Calculated properties

formula & case & method & remark & result \\
\hline
an isolated pair of neutral Be and Fe atoms & lowest electronic state found, spin-unrestricted & scalar-relativistic Hartree-Fock & unlike r2SCAN's & net number of unpaired electrons at 0.5 Å 2; net number of unpaired electrons at 0.6 Å 2; net number of unpaired electrons at 0.7 Å 2; net number of unpaired electrons at 1.1 Å 4; net number of unpaired electrons at 2 Å 6 \\
pair of neutral Si and Cu atoms in vacuum & lowest electronic state found, spin-unrestricted & scalar-relativistic r²SCAN & - & net number of unpaired electrons at 0.2 Å 1; net number of unpaired electrons at 0.25 Å 1; net number of unpaired electrons at 0.3 Å 1; net number of unpaired electrons at 0.35 Å 1; net number of unpaired electrons at 0.4 Å 1; net number of unpaired electrons at 0.45 Å 1 \\